First-principles data

We ran AM05 on Al₅GaN₆ in #156 (remark: doubtful: it includes the strain energy of another functional's geometry) and found that its formation enthalpy is -1.38 eV/atom.
When Mn2CoFeGe2 in P-6m2 is calculated with MACE-MPA-0 (machine-learned potential), the formation enthalpy is -0.17 eV/atom.
We ran DFT (LDA) on CdHgSeTe in #25 and found that its formation enthalpy is -0.29 eV/atom.
When Ni₃PdSi₄ in #26 is calculated with SevenNet-l3i5 (machine-learned potential), the formation enthalpy is -0.50 eV/atom.
We ran DFT (LDA) on Ge4Se3Te in Pm (remark: doubtful: it includes the strain energy of another functional's geometry) and found that its formation enthalpy is -0.14 eV/atom.
When Ga4N3P in P3m1 is calculated with DFT-PBEsol, the formation enthalpy is -0.38 eV/atom.
When Br₂CsLi in #123 is calculated with DFT-PBE, the formation enthalpy is -1.49 eV/atom.
When As₂CdCoO₇ in #15 is calculated with PBE+U, the formation enthalpy is -1.58 eV/atom.
When NiPdRuSi₆ in #156 is calculated with DFT-PBE, the formation enthalpy is -0.29 eV/atom.
We ran DFT-r2SCAN on GeO₄Sn in #186 and found that its formation enthalpy is -1.48 eV/atom.
When GePt₂Si in #11 is calculated with PET-OMat-S (machine-learned potential), the formation enthalpy is -0.57 eV/atom.
When CHfNW in #156 is calculated with DFT-PBE (remark: doubtful: it includes the strain energy of another functional's geometry), the formation enthalpy is -0.64 eV/atom.
When CoFeMn₂ in #123 is calculated with DFT-PBE, the formation enthalpy is 0.04 eV/atom.
When Al₃O₈ScZn₂ in #166 is calculated with SevenNet-0 (machine-learned potential), the formation enthalpy is -2.70 eV/atom.
We ran DFT-r2SCAN on AsBi₄IO₄ in #12 and found that its formation enthalpy is -0.91 eV/atom.
When HfSi₄Ti₂Zr in #47 is calculated with optB86b-vdW (remark: doubtful: it includes the strain energy of another functional's geometry), the formation enthalpy is -0.51 eV/atom.